Calculated properties

* a-GaZnO (Ga:Zn = 1:2), Zn atom (bonded to 4 O at 1.92 to 1.96 Å), defect-free, melt-quenched sample 3: LAK on r²SCAN geometries (remark: such values missed their lab check; a learned potential made the glass) nuclear quadrupole coupling constant C_Q of ⁶⁷Zn 20.7 MHz
* otherwise H-terminated Si(110), band of the symmetric As-H stretch of AsH2 bonded to Ge (mixed with the Si-H stretch of SiH bonded to three Si; one mode per cell) at the reacting site after the step AsH3(g) → AsH2* + H* (at two bonded surface atoms (bare Ge and bare Ge)), 1.3 nm² surface cell: rev-vdW-DF2 (remark: not checked against measurements; the product may have lower forms) out-of-plane IR intensity per cell 1.4 km/mol
* Al3Ni2 (P-3m1, No. 164), Br hopping between interstitial positions, in its stable configuration Br displaces Ni and occupies its site, in the direction of fastest diffusion, which lies in the (001) plane: r²SCAN+rVV10 + harmonic transition-state theory on rescaled r²SCAN geometries and vibrations (remark: not checked against measurements; the lowest interstitial has a host atom off its site, which may take a high barrier to reach; one saddle of the network is mostly a move of host atoms, with an assumed prefactor; most of the impurity would be trapped at vacancies, so a measured diffusivity would be lower; reaching this path from the most stable site may cost more) log10 of the diffusion coefficient in m²/s at 100 °C -20.6, log10 of the diffusion coefficient in m²/s at 400 °C -14.7, log10 of the diffusion coefficient in m²/s at 800 °C -11.9, diffusion activation energy Q (from the slope of the Arrhenius plot at 400 °C) 0.99 eV, log₁₀ of the diffusivity prefactor in m²/s at 400 °C -7.2
* 2H-MoS2 (P6_3/mmc, No. 194), N-for-S substitution (N_S), spin magnetic moments of 1 and 0 μB in charge states 0 and -1, respectively: HSE06 (remark: such energies were too low in their lab check) classical (Franck-Condon) emission energy for radiative electron capture at charge 0 1.06 eV, optical ionization energy (vertical) for electron detrapping from charge -1 1.12 eV, vertical emission energy for radiative capture of a hole by the defect in charge state -1 0.21 eV, vertical excitation energy from the VBM to the defect level, initial charge state 0 0.27 eV
* amorphous SiO2 with 4.1 × 10¹⁴ OH groups/cm², reaction O-H* + O-Y(MeCp)2* → (O)2Y(MeCp)* + MeCpH (later ligand exchange; following O-H* + Y(MeCp)3 → O-Y(MeCp)2* + MeCpH; the grafted Y is bonded to one O and one OH of the surface), cell area 1.45 nm²: HSE06-D3(BJ)//r²SCAN+rVV10 with a ωB97M-V cluster correction (remark: not checked against measurements; one patch of a glass that a learned potential made) reaction energy to the separated products 1.99 eV, energy change to the adsorbed products, before desorption 0.07 eV, volatile by-product desorption energy 1.92 eV
* HfO2 (Pca21), F on O's site next to a vacancy of O, charge 0, spin 1/2, on the O site with 3 Hf at a mean 2.10 Å and the O site with 4 Hf at a mean 2.18 Å, about C1 symmetry, nucleus: Hf with 5 O at 2.05 to 2.33 Å and 1 F at 2.33 Å, with the most spin: HSE06 (remark: hardly checked against measurements for such a metal; the electron may be partly the host's own; the orbital term is left out, and may be large; the isotropic part lacks core polarization) hafnium-177 hyperfine interaction tensor eigenvalue closest to zero 1.29 MHz, intermediate-magnitude principal value of the ¹⁷⁷Hf hyperfine tensor -7.39 MHz, hafnium-177 hyperfine interaction tensor eigenvalue farthest from zero -17.3 MHz
* c-In2O3, Tc-for-In substitution (Tc_In), charge +1, spin 3/2, on the In site with 6 O at a mean 2.18 Å, about S6 symmetry, nucleus: In with 6 O at 2.12 to 2.27 Å, 3.35 Å from the atom with the most spin, mean of 6 alike: PBEsol on HSE06 geometries quadrupolar coupling constant C_Q of ¹¹⁵In 140 MHz, spin-up minus spin-down electron count in the atom's Voronoi cell 0.016 electrons
* the reaction Sc(MeCp)3* → Sc(MeCp)2* + (MeCp)* on Al/Sc-terminated Al3Sc(111) precovered with 2.5 CH3CH(CH2)CH3 per nm², 2.03 nm² cell: rev-vdW-DF2 (remark: this method missed its lab check on clean surfaces' barriers; the barrier may be too high, as the path starts above the reactants' lowest state; only an estimate, as no saddle converged; the clean surface's value is doubtful) change in transition-state energy from the clean surface, with both energies relative to the gas 0.60 eV
* reaction Rh(hfac)(CO)2* → Rh(hfac)(CO)* + CO* on Rh(111) precovered with 4.5 C2H5 per nm², 1.57 nm² cell, hfac: hexafluoroacetylacetonate: optB88-vdW//rev-vdW-DF2 (remark: the same calculation in rev-vdW-DF2 missed its lab check on clean surfaces' barriers) activation energy (E_a) relative to the adsorbed reactant state 0.18 eV, energy of the activated complex relative to the reactant in the gas phase -2.22 eV, change in transition-state energy from the clean surface, with both energies relative to the gas 0.81 eV
* Se-site-doped ZnSe (F-43m) with 6.9×10²⁰ Br atoms per cm³ (3.12% of that sublattice), periodically repeated neutral dopants, lattice constants fixed at the undoped r2SCAN values: r2SCAN (remark: not checked against measurements) change in the Fermi level's height above the CBM on including SOC (rigid bands of the undoped host filled with as many electrons) 0.002 eV
* a-InZnO (In:Zn = 1:1), In atom (bonded to 6 O; 4.00 Å from the defect) at an O vacancy holding one H (charge -1; as H on metal; the missing O was bonded to 1 In and 2 Zn; nearest metals Zn at 1.7 Å, Zn at 1.9 Å, In at 2.1 Å, Zn at 3.3 Å and Zn at 3.5 Å): r2SCAN (remark: such values missed their lab check, which had only other elements; a learned potential made the glass; it may ionize in a larger cell; metals trap two of the electrons, and in HSE06 such forms are almost never as stable as charge +1; the sign means little, as η is near 1) ¹¹⁵In quadrupole coupling C_Q (eQV_zz/h) -157 MHz, EFG asymmetry parameter η 0.95
* AlN, Ca-Li pair (Ca_Al–Li_Al), charge 0, spin 1/2, about C1 symmetry, nucleus: Al with 4 N at 1.84 to 1.96 Å, 2.79 Å from the atom with the most spin: PBEsol on HSE06 geometries (remark: the isotropic part lacks core polarization) ²⁷Al isotropic hyperfine coupling constant -4.60 MHz, axial part b of the aluminum-27 hyperfine interaction (A∥ = A_iso + 2b) 1.83 MHz
* Mo–O bond cleavage in MoO2(OH)-OMoO2OH (a cluster model of MoO3) by HF in aqueous solution, 1 M etchant, 4 more waters treated explicitly, bond from the metal to the incoming group forms first: LC-ωPBE-D3(BJ)/SMD//B3LYP-D4 (remark: this method missed its lab check; includes the metal's uptake of water; the metal may hold too few waters; forms with a further bridge, which can be much lower, were left out) ΔG_RC relative to isolated reactants (T = 25 °C) 14.2 kJ/mol, Gibbs energy of activation for TS1 measured from the separated reactants (Mo-F formation and H transfer, 25 °C) 20.6 kJ/mol, Gibbs free energy of the intermediate (bond intact, new non-water ligand on the metal) relative to the separated reactants at 25 °C -27.0 kJ/mol, Gibbs free energy ΔG at 25 °C of the second transition state, in which the Mo–O bond breaks and H is transferred, referenced to infinitely separated reactants 27.4 kJ/mol, Gibbs energy ΔG of the post-reactive complex relative to the reactants at infinite separation (25 °C) 2.6 kJ/mol
* surface reaction NbBr5_ad → NbBr4_ad + Br_ad on Si-terminated NbSi2(10-12) in the presence of 16.9 coadsorbed Nb per nm², supercell area of 1.53 nm²: harmonic transition-state theory on RPBE//rev-vdW-DF2 (remark: the surface itself rearranges; counts from the reactant's rearranged layer; the layer is metastable; only an estimate, as no saddle converged; may be too fast, as any rise to the separated fragments isn't counted) log10 of the probability of reaction per surface impingement from the gas at 300 °C 0.0
* Ti3AlC(001)/m-HfO2(001)/Ti3AlC(001) MIM structure, C atom (bonded to 1 Si at 1.99 Å and 5 Ti at 2.01 to 2.10 Å; bonded to the added Si; 2.0 Å into the electrode from the electrode's outer plane) at Si on Ti's site (in the electrode's outer plane) in a stack: r²SCAN ΔSCF (remark: atoms' shifts narrowly missed their lab check; one small model of the interface; atoms move off their sites; the stack's own moments are left out) C 1s chemical shift relative to the same atom in the absence of the defect 0.35 eV
* reaction AlH(CH3)2Cl* → AlH(CH3)Cl* + CH3* on Al/Cu-terminated η2-CuAl(001) (axes b < c < a): harmonic transition-state theory on RPBE//rev-vdW-DF2 log10 k_fwd (s⁻¹) at 200 °C 6.9, log10 k_fwd (s⁻¹) at 300 °C 7.7, log10 k_fwd (s⁻¹) at 400 °C 8.2, log₁₀(k_−1/s⁻¹), reverse step, per site with θ = 1 for each reacting adsorbate, T = 300 °C 5.6
* uncovered (111) face of nickel, O atom (in C5MoO5; bonded to C; one of 2 alike) of reacted Mo(CO)6 (split into C5MoO5 (on Ni) and CO (on Ni)), at a coverage of 1.20/nm²: RPBE ΔSCF on r²SCAN+rVV10 geometries (remark: not checked against measurements; other products may be lower; a charge-transfer final state, so the main line may lie higher) O 1s XPS chemical shift (work function of the adsorbate-free surface added) from O bound to C in gas-phase molybdenum hexacarbonyl -2.52 eV
* the reaction N2H4* → 2 NH2* on Ru(10-15) precovered with 1.2 dmbd per nm², 1.69 nm² cell, dmbd: 2,3-dimethylbutadiene: harmonic transition-state theory on RPBE//rev-vdW-DF2 log10 k_fwd (s⁻¹) at 200 °C 9.7, log10 k_fwd (s⁻¹) at 300 °C 10.4, log10 k_fwd (s⁻¹) at 400 °C 10.9, log₁₀(k_−1/s⁻¹), reverse step, per site with θ = 1 for each reacting adsorbate, T = 300 °C -13.7
* uncovered (0001) face of cobalt, Mg atom (bonded to 3 C, and to 3 Co of the surface) of intact adsorbed MgCp2, at a coverage of 1.19/nm²: r²SCAN+rVV10 (remark: partly dissociated, with a bond stretched by over 18%; at best metastable, as a reacted form is lower) Mg-C bond length (min) 2.31 Å, longest Mg–C bond length 2.43 Å, shortest adsorbate–surface Mg–Co distance 2.60 Å, d_max(Mg–Co) to the surface 2.79 Å, vertical distance above the highest heavy atom of the adsorbate-free surface 2.2 Å
* a-InGaO (In:Ga = 1:2), O atom (bonded to 2 In and 1 Ga; 3.36 Å from the defect) at an O vacancy (charge 0; the missing O was bonded to 3 In and 1 Ga; nearest metals In at 1.7 Å, Ga at 2.1 Å, In at 2.3 Å, In at 2.4 Å and Ga at 3.0 Å): LAK on r²SCAN geometries (remark: such values missed their lab check; a learned potential made the glass) ¹⁷O quadrupole coupling C_Q (eQV_zz/h) 3.22 MHz
* the gas-phase dissociation As(NEtMe)2(OH) → As(NEtMe)2 + OH: ωB97M-V//ωB97X-D3(BJ) (remark: not checked against measurements) energy required to break the bond at T = 0 K 3.67 eV
* HI on Mo(321) with 6.3 preadsorbed I atoms per nm², supercell area of 1.11 nm²: optB88-vdW//rev-vdW-DF2 (remark: the same calculation in rev-vdW-DF2 missed its lab check on clean surfaces; an adsorbed state may be short-lived) chemisorption or physisorption energy (negative if bound) -0.52 eV, change in adsorption energy relative to the clean surface (positive = weaker binding) 0.43 eV
* rutile GeO2, F-N pair (F_O–N_O), charge +1, spin 1/2, about C2v symmetry, nucleus: O with 3 Ge at 1.81 to 1.91 Å, 2.94 Å from the atom with the most spin, mean of 2 alike: HSE06 ¹⁷O principal hyperfine coupling constant (smallest in magnitude) 1.25 MHz, principal component of A(¹⁷O) with the second-largest magnitude 1.66 MHz, oxygen-17 hyperfine interaction tensor eigenvalue farthest from zero 1.94 MHz, core-polarisation term of the isotropic ¹⁷O HFCC -0.37 MHz
* intermediate IM2 in the Ge-Si bond-breaking reaction of OH⁻(aq) with the SiGe model cluster Ge(SiH3)(OH)2-SiH3, 2 further explicit waters, etchant at 1 mol/L, associative path; at this point: with the bond broken and a new group on the center: B3LYP-D4/C-PCM d(Ge–Si) for the bond to the leaving group 4.107 Å
* entrance-channel complex of the gas-phase Ga(C2H5)(CH3O)2 + CH3OH → Ga(CH3O)3 + C2H6 protolysis, singlet spin state: ωB97M-V//ωB97X-D3(BJ) (remark: not checked against measurements) enthalpy relative to the separated reactants at 298 K -68.8 kJ/mol
* surface obtained by adsorbing 3.1 HF per nm² on the bare (001) face of anatase TiO2, removal of one surface atom as H2O(g), 1.28 nm² supercell: r²SCAN+rVV10 (remark: not checked against measurements; a rebuilt layer, which a real surface needn't reach; an upper bound; the starting surface has a lower form) removal energy of the most easily removed site found, with surface species providing any ligands 1.07 eV
* pristine GaN(10-10), C atom (bonded to H and 2 C, and to Ga of the surface) of intact adsorbed hexafluoroacetylacetone (enol), at a coverage of 1.01/nm²: r²SCAN+rVV10 (remark: at best metastable, as a reacted form is lower) d(C–H) 1.09 Å, smallest bond length d(C–C) 1.41 Å, max. C-C bond distance 1.57 Å, r(C_ads–Ga_surf) 2.13 Å, vertical distance above the highest heavy atom of the adsorbate-free surface 2.0 Å
* the aqueous cleavage of the Si-Si bond of SiH2-SiH2 in the ring SiH2(SiH2)4 (a cluster model of amorphous silicon) by HF, 3 further explicit waters, etchant at 1 mol/L, direct path with no adduct: ωB97M-V/SMD//B3LYP-D4 (remark: this method missed its lab check; the change with temperature is unreliable) Gibbs energy of activation at 80 °C taken as the largest increase from the reactants or any preceding minimum 113.1 kJ/mol, decadic logarithm of the Eyring–Polanyi rate per bond in s⁻¹ at 80 °C with etchant at 1 mol dm⁻³ -3.9
* lutetium–lead neutral-atom pair in isolation, energies in the center-of-mass system, classical scattering by the repulsive branch of the lowest state identified: scalar-relativistic CCSD(T) (remark: not checked against measurements) transport cross-section σ_tr at E = 100 eV 5.93 Å², transport cross-section σ_tr at E = 300 eV 3.83 Å²
* AsGa, native As interstitial (As_i), spin-polarized, total moment 1 μB at charge state 0 and 0 μB at charge state -1, not the lowest-energy structure but a metastable one at charge state 0: HSE06 (remark: other motions may carry the capture; such barriers missed their lab check, and real ones can be far lower) Marcus activation energy for electron capture by the defect in charge state 0 0.01 eV
* h-BN, O-Si pair (O_N–Si_B), at the measured lattice, charge -1, spin 1/2, about C1 symmetry, nucleus: Si with 2 N at 1.76 to 1.78 Å, part of the defect and with the most spin: PBEsol on HSE06 geometries (remark: this charge is never the stable one) spin-up minus spin-down electron count in the atom's Voronoi cell 0.444 electrons
* Ru substituting for Sc at the coincidence interface of Al3Sc(111) with two sheets of graphene, one solute atom per 0.87 nm², matched at 3:16 surface cells, rotated by 30°, graphene strained by 1.8% and 1.8%: RPBE+D4 (remark: the same calculation in r2SCAN missed its lab check; an idealized interface, with no sites tried inside the graphene) Rice-Wang strengthening energy per solute atom (positive = strengthening, negative = embrittling), solute remaining on the Al3Sc surface -0.04 eV